DFT results

r2SCAN predicts that ErTiO3Br in C2/m (remark: 4f moments left out) has a magnetic moment of 0.00 μB per atom.